(101) surface of α-cristobalite SiO₂ with a single-silanol density of 4.9 nm⁻², etch step (*NH)2(*O)SiF + H2O(g) → (*NH)2SiF(OH) + *OH (H2O breaking the Si-O back bond; NH in place of two of the site's O neighbours), 1.63 nm² supercell by HSE06-D3(BJ)//r²SCAN+rVV10 with a ωB97M-V cluster correction (remark: not checked against measurements) → energy change on adsorption of the intact reactant (negative if bound) -0.66 eV, relative energy of the product (separated reactants = 0) 0.24 eV
clean W(110), pentakis(dimethylamido)tantalum adsorbed on a full inhibitor layer of bis(dimethylamino)dimethylsilane (bound by SiMe2(NMe2)2 → SiC4H12N* + C2H6N*; 1.3 per nm²), less one molecule per cell,, 1.48 nm² surface unit cell by transition-state theory on rev-vdW-DF2//r²SCAN+rVV10 (remark: not checked against measurements; its electronic state is in doubt; with estimated vibrations) → Arrhenius E_a for molecular desorption at 250 °C 0.93 eV, log10 of the molecular desorption rate constant in s⁻¹ at 150 °C 8.5, log10 of the molecular desorption rate constant in s⁻¹ at 250 °C 10.7, log10 of the molecular desorption rate constant in s⁻¹ at 350 °C 12.1
clean tetragonal SrTiO₃(001) with SrO as the outermost layer, etch step *Sr + *OH + HF(g) → *Sr-F + H2O(g) (HF turning OH into H2O, with its F going to Sr; once the site has reacted with 1 HF), surface unit cell of 1.21 nm² by r²SCAN+rVV10 (remark: the saddle covers only a later part of the step) → lower bound on the imaginary frequency of the transition state 65 cm⁻¹
fragmentation of gaseous HfF₂Cl₂⁺ to HfF₂Cl⁺ and a neutral Cl atom by ωB97M-V//ωB97X-D3(BJ) (remark: not checked against measurements) → ΔE of dissociation at 0 K 1.65 eV
WCl6 adsorbed on Si-terminated tetragonal WSi2(112) by RPBE//rev-vdW-DF2 (remark: the same calculation in rev-vdW-DF2 missed its lab check; some starts fell apart, so it may be short-lived) → adsorbate binding energy (negative = attractive) -1.30 eV, formation energy with W(s), HCl(g) and H₂(g) as reference states -2.05 eV
substrate-free HfO₂ film with a thickness of 5 cation layers, cut parallel to the (111) plane of the polar Pca21 crystal, polarization along c, 1 OH⁻ adsorbed on the positive surface and 1 H⁺ on the negative surface per 45 Å² cell by PBEsol on r²SCAN+rVV10 geometries (remark: not checked against measurements; sensitive to the arrangement of H) → E_vac at the face with positive polarisation charge referenced to E_vac at the face with negative polarisation charge 0.45 eV
germanium, hafnium at a substitutional site (Hf(Ge)), neutral, Hf relaxed off-center, resembling a vacancy-interstitial pair by DFT-PBEsol (remark: rough, as its electronic state depends on the k-points; the host's gap nearly or wholly closes in this functional; rough, as an atom is too loosely held to be harmonic; sensitive to a small gap between the defect's levels) → Hf self-force constant along the softest principal axis 10.3 eV/Å², middle eigenvalue of the on-site force-constant matrix of Hf 12.4 eV/Å², on-site IFC of Hf (stiffest axis) 13.2 eV/Å²
O adatom on Mo(110) precovered with 7.1 N atoms per nm², 1.12 nm² surface supercell by r²SCAN+rVV10//rev-vdW-DF2 (remark: the same calculation in rev-vdW-DF2 missed its lab check on clean surfaces; the layer rearranges into a higher form than its reference, and a lower one may exist) → formation energy referenced to gas-phase H₂O and H₂ -1.37 eV, change in adsorption energy relative to the clean surface (positive = weaker binding) 0.55 eV
OH-terminated amorphous Ta₂O₅ (4.7 OH nm⁻²), bis(ethylcyclopentadienyl)ruthenium adsorbed on a full inhibitor layer of aniline (bound by aniline + OH* → C6H6N* + H2O; 3.9 per nm²), 1.27 nm² surface unit cell by transition-state theory on ωB97M-V//r²SCAN+rVV10 (remark: not checked against measurements; one patch of a glass that a learned potential made; the slab has a lower form; with estimated vibrations) → Arrhenius E_a for molecular desorption at 250 °C 0.76 eV, log10 of the molecular desorption rate constant in s⁻¹ at 150 °C 9.1, log10 of the molecular desorption rate constant in s⁻¹ at 250 °C 10.9, log10 of the molecular desorption rate constant in s⁻¹ at 350 °C 12.1
isolated neutral Be–Rb diatomic system, lowest state found, E(AB) − E(A) − E(B) by scalar-relativistic Hartree-Fock (remark: not checked against measurements) → interaction energy at a separation of 2.4 Å 1.539 eV, interaction energy at a separation of 2.6 Å 1.054 eV, interaction energy at a separation of 2.8 Å 0.678 eV, interaction energy at a separation of 3 Å 0.378 eV
zinc(II) oxide in P6₃mc, hexagonal, (0001) Shockley partial with b = 1/3⟨1-100⟩ and 30° character, Burgers vector 1/3⟨1-100⟩, line along ⟨11-20⟩, glide plane (0001), core structure: glide set, unreconstructed, dipole array with cores 15 Å apart by HSE06 on r²SCAN geometries (remark: this method missed its lab check) → energy of the highest occupied state above the bulk valence band maximum, taken over both cores, for a bulk band gap of 2.54 eV 1.05 eV, lowest unoccupied level relative to the bulk VBM (over both cores, bulk band gap 2.54 eV) 2.29 eV
SiH3Cl adsorbed on bare Ir(111), coverage 0.98 per nm², reacted: split into SiCl (on Ir) and 3 × H (on Ir), 3 Si-H bonds opened by r²SCAN+rVV10 (remark: this method missed its lab check) → reactive adsorption energy E_ads vs. gas-phase adsorbate (more negative = stronger binding) -3.78 eV
CHCCHO* + O* → CHCCO* + OH* on Cu(111) by optB88-vdW//rev-vdW-DF2 (remark: the same calculation in rev-vdW-DF2 missed its lab check) → activation energy relative to the separately adsorbed reactants 1.05 eV
HMe-amd adsorbed on Ni(111), HMe-amd: N,N'-dimethylacetamidine by r²SCAN+rVV10//rev-vdW-DF2 (remark: the same calculation in rev-vdW-DF2 missed its lab check) → adsorbate binding energy (negative = attractive) -1.88 eV, E_f [CH₄(g)/NH₃(g)/H₂(g) reference] 3.27 eV
alpha-aluminium oxide in R3̄c, rhombohedral, iron atom occupying an aluminum lattice site (Fe(Al)), charge +2, spin 3/2, about C3 symmetry, nucleus: Al with 6 O at 1.82 to 2.03 Å, 2.68 Å from the atom with the most spin by hybrid DFT (HSE06) (remark: the isotropic part lacks core polarization) → ²⁷Al principal hyperfine constant A_ii (smallest in magnitude) 0.65 MHz, aluminum-27 A-tensor principal value ranked second by magnitude 0.65 MHz, largest-magnitude principal component of A(²⁷Al) 3.96 MHz
gas-phase reaction Ru(MeCp)(dmpd) → Ru(dmpd) + MeCp, dmpd: 2,4-dimethylpentadienyl by PBE0-D3(BJ) (remark: not checked against measurements) → bond dissociation energy at 298 K (as an enthalpy) 509.0 kJ/mol, ΔS of reaction at T = 298 K and p = 1 bar 230 J/(mol K)